First-principles data

At the PBEsol level, CaH4O2Br2 (space group C2/m) shows a hole mass (harmonic mean over directions) of 1.554 m_e.